DFT results

Calculations on TiLiP<sub>2</sub>O<sub>7</sub> [P2<sub>1</sub>, no. 4] with HSE yield a largest magnitude of the magnetisation integrated over one Ti-centred atomic sphere of 0.71 Bohr magnetons.
Calculations on Li4SrBi2 [R-3m] with r²SCAN yield a m<sub>h</sub>* (ab plane) of 0.28 mₑ and an effective mass of holes in the c direction of 1.3 mₑ.
Calculations on tantalum vanadium boride (TaVB<sub>4</sub>) [P6/mmm, no. 191] with r²SCAN yield an interband ε<sub>2</sub> at 0.5 eV of 99, an interband ε<sub>2</sub> at 0.75 eV of 90, an interband ε<sub>2</sub> at 1 eV of 65, an interband ε<sub>2</sub> at 1.25 eV of 42, an interband ε<sub>2</sub> at 1.5 eV of 29 and an interband ε<sub>2</sub> at 2 eV of 14.
Calculations on intermetallic LaNiSn [Pnma, no. 62] with r²SCAN yield an electric field gradient (EFG) V<sub>zz</sub> at lanthanum nuclei of 9.95 ×10²¹ V/m², a η of the EFG at La of 0.90, an unsigned quadrupole coupling constant (QCC) of La of 49.6 MHz, a highest ν<sub>NQR</sub>(La) of 9.70 MHz, an electric field gradient (EFG) V<sub>zz</sub> at nickel nuclei of -1.72 ×10²¹ V/m² and a η of the EFG at Ni of 0.72.
Calculations on AlZr6N4 [Cmcm] with r²SCAN yield a modulus of rigidity (G) of 113 GPa, an E of 282 GPa, a Poisson's coefficient ν of 0.25, a ρ<sub>calc</sub> of 6.61 g/cm^3, a bulk modulus (K) of 189 GPa and a universal anisotropy index (5G_V/G<sub>R</sub> + K<sub>V</sub>/K<sub>R</sub> − 6) of 0.17.
Calculations on C8H4O6U [C2/c] with r2SCAN+rVV10 yield a C<sub>44</sub> of 17.0 GPa, a C<sub>55</sub> of 12.5 GPa, a C<sub>66</sub> of 7.2 GPa, a C<sub>15</sub> of -0.9 GPa, a C<sub>25</sub> of -10.3 GPa and a C<sub>35</sub> of -22.6 GPa.
Calculations on C<sub>10</sub>H<sub>12</sub>N<sub>2</sub>O<sub>6</sub>SZn [C2/c, no. 15] with r2SCAN+rVV10 shifted to the HSE06 gap yield a refractive index at 589 nm at 6° to the c axis of 1.57, a RI at 589 nm (along b) of 1.83 and a 589 nm index of refraction with vibration direction approximately normal to (100) of 2.00.
Calculations on yttrium zinc silicide (Y<sub>2</sub>Zn<sub>2</sub>Si<sub>3</sub>) [Cmcm, no. 63] with r²SCAN yield a NN Si–Si separation of 2.35 Å, a closest Zn–Si contact distance of 2.40 Å and a closest Y–Si contact distance of 2.98 Å.